Computed values

1. H-terminated Ge(100)-(2×1), one H per dimer atom, after substituting F for 1.6 H per nm², 1.28 nm² cell: rev-vdW-DF2//r2SCAN+rVV10 (remark: r2SCAN+rVV10 missed its lab check on level shifts) E_vac(modified) − E_vac(unmodified), each relative to the potential deep in the slab 0.57 eV
2. clean Rh(111) surface, Pt atom (bonded to 4 C, and to 3 Rh of the surface) of intact adsorbed Pt(MeCp)Me3, coverage 1.01 per nm²: PBEsol ΔSCF on r2SCAN+rVV10 geometries (remark: its lab check passed, but had no case like this; partly dissociated, with a bond stretched by over 18%; its calibration, in a metal, may not carry over; less sure for a transition metal in a compound) binding energy of the Pt 4f7/2 photoemission line (zero at the Fermi level, calibrated using one measured line) 72.25 eV
3. GaAs (F-43m), Ti_Ga at the Ga core of the 30° Shockley partial dislocation, Burgers vector 1/6⟨112⟩, line along ⟨110⟩, glide plane (111), core structure: glide set, with its core atoms paired along the line, one defect per 16.0 Å of line: r²SCAN (remark: this method missed its lab check in Si) defect–dislocation binding energy for q = 0, positive for attraction 0.41 eV, defect–dislocation binding energy for q = +1, positive for attraction 0.55 eV
4. amorphous SiO2 surface model (OH coverage = 4.1 nm⁻²), band of the antisymmetric Si-O stretch of O bonded to Mo and Si (one mode per cell) at the reacting site after the step O-H* + (O)2MoCl3* → (O)3MoCl2* + HCl (earlier: MoCl5 binds at O-H and loses Cl as HCl, then the grafted group loses Cl as HCl to another O-H), 1.5 nm² cell: r2SCAN+rVV10 (remark: such values missed their lab check in r2SCAN+rVV10; one small patch, and a learned potential made the glass; the product may have lower forms) harmonic normal-mode frequency 815 cm^-1, harmonic wavenumber after deuteration (H → D) 829 cm^-1
5. Ga dangling bond (backed by three N) after F addition, near the interface of Si3N4 on the polar faces of GaN, 0.6 Å into the GaN from interface 1, the Ga face, (0001), of GaN against Si3N4: HSE06 (remark: one site in one model; the site was built around H, so may be tight; a lower structure may be missing; the passivant also bonds to other atoms; not checked against measurements) passivation energy ΔE_pass w.r.t. molecular F2 at EF − E_VBM = Eg/2 in GaN (< 0 if exothermic) -4.30 eV, passivation energy using HF, liberating 1/2 H2, negative when exothermic, with EF at gap centre of GaN -1.40 eV
6. aqueous oxidation of the Ge-H bond of GeH3-H by H2O2 with F⁻, 3 further explicit waters, etchant at 1 mol/L, its parts already together, one-step oxidation: ωB97M-V/C-PCM//B3LYP-D4 (remark: this method missed its lab check; probably too high, as this functional overestimates saddles with a long O-O bond; ωB97M-V's barriers for Ge and SiGe are far above those from measured etch rates) Gibbs free energy of activation ΔG‡ at 25 °C for the greatest climb from the reactants or any previously reached minimum 176.4 kJ mol⁻¹, common logarithm of the transition-state theory (TST) rate per bond per second with 1 molar pre-associated etchant at 25 °C -18.1
7. Ga3AlP4 (P-43m), substitutional Ti impurity at the Ga site (TiGa), an ordered alloy: HSE06 shortest Ti–P bond length, q = +1 2.38 Å, Ti off-site displacement, q = +1 0.02 Å, shortest Ti–P bond length, q = -1 2.46 Å, Ti off-site displacement, q = -1 0.01 Å
8. tetragonal rutile SnO2, substitutional Ca impurity at the Sn site (CaSn), charge -1, spin 1/2, about Cs symmetry, nucleus: Sn with 6 O at 2.06 to 2.08 Å, 3.58 Å from the atom with the most spin: r2SCAN on HSE06 geometries (remark: the isotropic part lacks core polarization) isotropic ¹¹⁹Sn hyperfine coupling constant A_iso 21.4 MHz, axial component b of the tin-119 hyperfine tensor (A∥ = A_iso + 2b) -0.42 MHz
9. amorphous In-Zn oxide (In:Zn = 1:1), In atom (bonded to 5 O at 2.06 to 2.17 Å), defect-free, quenched sample 7: r²SCAN (remark: such values missed their lab check, which had only other elements; a learned potential made the glass) quadrupole coupling constant C_Q of ¹¹⁵In -230 MHz, EFG tensor asymmetry 0.71
10. cubic Sc2O3, substitutional Co impurity at the Sc site (CoSc), on the 8a site with 6 O neighbours at a mean 2.12 Å, in the growth that favours it most, with chemical potentials relative to the elements of -1.77 eV for Co and -8.01 eV for Sc: r2SCAN with HSE06 band edges (remark: the defect may not keep this charge in a larger cell; not checked against measurements) formation energy in the +3 charge state with the Fermi level at the valence band maximum -0.88 eV
11. ZrC (Fm-3m), Mo migration by the vacancy mechanism, on Zr's site, paired with a vacancy of Zr: optB86b-vdW on r2SCAN geometries (remark: not checked against measurements) vacancy–solute binding energy, positive for attraction 0.79 eV
12. amorphous phase of GeO2, one H2 molecule: PBE0-D3(BJ) on r2SCAN+rVV10 geometries (remark: not checked against measurements; a learned potential made the glass) solution energy E_sol at the lowest-energy site (gas-phase reference, negative = bound, median over 5 simulation cells) -0.14 eV
13. substitutional fluorine impurity (F_O) in an amorphous oxide of Ga and Zn in the atomic ratio 1:1, at an O site originally bonded to Ga at 1.85 Å, Ga at 1.89 Å, Zn at 2.12 Å, Zn at 2.25 Å: HSE06 (relaxed in HSE06) (remark: a learned potential made the glass; not checked against measurements; one site in one model) Fermi level, counted upwards from the conduction band minimum, at which the ion takes two electrons and parts into a neutral O vacancy and a distant ion (charge +1) 0.21 eV
14. MoP (P-6m2), B trapped at a vacancy of P, B next to 6 Mo: r2SCAN+rVV10 on rescaled r2SCAN geometries (remark: not checked against measurements) ZPE-uncorrected E_bind(B_i–vacancy) with attraction taken as positive 4.50 eV, energy released when the vacancy captures an interstitial B atom (positive if exothermic, with r²SCAN zero-point correction) 4.51 eV
15. CH3CH(CH3)OH(ads) → CH3CH(CH2)OH(ads) + H(ads) on Ru(0001) with 1.3 nm⁻² of preadsorbed 2,3-dimethylbutadiene, 1.59 nm² cell, dmbd: 2,3-dimethylbutadiene: optB88-vdW//rev-vdW-DF2 (remark: the same calculation in rev-vdW-DF2 missed its lab check on clean surfaces' barriers) forward activation barrier from the adsorbed reactant 0.80 eV
16. gaseous Mo(CO)5(py), name: pentacarbonyl(pyridine)molybdenum: binary-encounter-Bethe (BEB) theory on Hartree-Fock orbitals with an ωB97M-V threshold (remark: not checked against measurements; its ionization threshold is unsure) total electron-impact ionization cross section at 50 eV 26.7 Å², total electron-impact ionization cross section at 70 eV 29.3 Å², total electron-impact ionization cross section at 100 eV 29.4 Å², total electron-impact ionization cross section at 200 eV 24.5 Å², total electron-impact ionization cross section at 500 eV 15.0 Å², total electron-impact ionization cross section at 1000 eV 9.22 Å²
17. the gas-phase protolysis Ir(acac)(CO)2 + HBr → IrBr(CO)2 + Hacac, Hacac: acetylacetone (enol), acac: acetylacetonate: ωB97X-D3(BJ) reaction entropy change ΔS at 298 K and a pressure of 1 bar 57.8 J/(mol K), zero-point energy correction to the reaction enthalpy 9.3 kJ mol⁻¹
18. Si diffusion along the Σ3 (110) twist grain boundary in bcc W: RPBE (remark: the same calculation in r2SCAN missed its lab check) E_segr vs the solute in its ground-state site in bulk W (<0 = bound) -0.31 eV
19. Ta4N5 (I4/m), substitutional Cr impurity at the Ta site (CrTa), rich limits set by the pure elements or spontaneous vacancies, ignoring other compounds: PBEsol on r2SCAN geometries (remark: not checked against measurements) solution energy of Cr under Ta-rich conditions, relative to bulk Cr 2.08 eV, solution energy of Cr under N-rich conditions, relative to bulk Cr -0.75 eV
20. interstitial H in the near-interface region of the Al2O3/In-terminated InP(001) system, 0.7 Å into the amorphous Al2O3 from interface 2, the lower cation-terminated (001) face of InP against Al2O3, bonded to 1 O at charge +1, bonded to 1 In at charge -1: HSE06 (remark: one site in one model; one charge is only metastable; includes a wider rearrangement of the stack; the H stays a proton, with its electrons on the stack's own atoms; its depth differs with its charge; this method missed its lab check; includes rebonding) vertical trap level above EV of InP, charge state 0 → +1 1.05 eV, Franck-Condon relaxation energy in charge state +1 after the vertical transition from 0 1.49 eV, ΔQ between the relaxed geometries of charge states +1 and 0 24.4 amu^½ Å
21. amorphous indium zinc oxide with an atomic In:Zn ratio of 1:2, O atom (bonded to 1 In and 3 Zn; 3.24 Å from the defect) at an O vacancy with one H 3.9 Å away (charge -1; as H on metal; the missing O was bonded to 1 In and 3 Zn; the metals nearest to the vacant site are In at 1.7 Å, Zn at 1.8 Å, In at 2.4 Å, In at 2.5 Å and Zn at 3.2 Å): r²SCAN (remark: not checked against measurements; a learned potential made the glass; it may ionize in a larger cell; metals trap two of the electrons, and in HSE06 such forms are almost never as stable as charge +1; includes a lasting rearrangement of the glass; without the cell's charged background, about 0.2 eV higher per unit of positive charge; with the core hole its sign may differ) initial-state O 1s core-level shift (CLS) from the mean O binding energy in the defect-free film 0.16 eV, O 1s BE shift (initial state only, same atom, defective minus pristine) -0.24 eV
22. fluorinated (110)-oriented rutile TiO2 with surface F densities of 5.2 nm⁻² (terminal) and 5.2 nm⁻² (bridging), O atom (bonded to H and C, and to Ti of the surface; donating an H bond to F) of intact adsorbed MeOH, coverage 0.87 per nm²: HSE06 ΔSCF on r2SCAN+rVV10 geometries (remark: its lab check passed, but had no case like this; one of several forms of this termination; the surface is metastable, as it has a lower form) binding energy Eb of the oxygen 1s level with respect to the vacuum level of the surface without adsorbates (calibrated to one measured line) 539.73 eV, O 1s binding energy shift relative to the substrate peak 2.50 eV
23. slab model of the monoclinic HfO2 (111) surface (P21/c, free-standing, 5 cation layers), with 3 HCl taken up on each face per 49 Å² cell: PBEsol on r2SCAN+rVV10 geometries (remark: not checked against measurements) surface energy σ (mean of both faces, relative to the crystal and free HCl at 0 K) 0.02 J m-2, formation energy relative to monoclinic P21/c bulk and gas-phase HCl at 0 K 5.8 meV per cation
24. Cl adatom on CH3O-precovered, Si-terminated TaSi2(10-12) (7.9 CH3O per nm²), 1.53 nm² cell: optB88-vdW//rev-vdW-DF2 (remark: the same calculation in rev-vdW-DF2 missed its lab check on clean surfaces; the surface itself rearranges; the layer rearranges into a lower form than its reference; an adsorbed state may be short-lived; the layer has a lower arrangement that the search missed; the search may have missed a lower arrangement of the layer; may include a further rebuilding of the surface) adsorption energy ΔE_ads (exothermic negative) -3.35 eV